We ran r2SCAN on VSi2 in Fddd and found that its longest distance from V to its first shell of neighbours is 2.703 Å.
We ran r2SCAN on V9Ti2Re in No. 65 (+1% isotropic strain within the (010) plane) and found that its longest distance from V to its first shell of neighbours is 3.222 Å and its strain normal to the (010) plane is -1.275 %.
We ran HSE06 on CuV2O6 in P-1 and found that its longest distance from V to its first shell of neighbours is 1.974 Å.
We ran r2SCAN on VGa in Cmcm (+1.5% biaxial strain in the (001) plane) and found that its longest distance from V to its first shell of neighbours is 2.886 Å and its strain normal to the (001) plane is -1.523 %.